First-principles data

hexagonal Al3Rh in P63/mmc, No. 194 by r²SCAN → D(E) averaged from about 0.2 eV below to about 0.2 eV above EF 0.171 states/eV per atom
hexagonal NiTiGe in P-62m, No. 189 by TPSS → D(E) averaged from about 0.2 eV below to about 0.2 eV above EF 0.655 states/eV per atom
tetragonal RhTi2 in I4/mmm, No. 139, +1.5% [001] uniaxial strain by r²SCAN → D(E) averaged from about 0.2 eV below to about 0.2 eV above EF 0.421 states/eV per atom, ⟨vF⟩ 4.481 10⁵ m/s, ΔE vs. the undeformed cell 1.826 meV atom⁻¹, uniaxial tensile stress (negative in compression) 2.543 GPa
rhombohedral Cd2Pt2Mg3 in R-3m, No. 166 by PBEsol → D(E) averaged from about 0.2 eV below to about 0.2 eV above EF 0.353 states/eV per atom, Voigt–Reuss–Hill shear modulus 19.97 GPa, modulus of elasticity (Hill average) 55.76 GPa, elastic stiffness constant C11 145.2 GPa, elastic stiffness constant C12 115.3 GPa, elastic stiffness constant C13 52.04 GPa